Formula, Symmetry, Case, Method, Remark, Maximum zone-center phonon frequency (no LO-TO splitting) [cm-1]
AuSn2Sb, "R-3m, No. 166", -, PBEsol, without LO-TO splitting, 117
ordered Mg0.2Cd0.8Se, "R3m, No. 160", -2.4% biaxial strain in the (0001) plane, r²SCAN, without LO-TO splitting, 311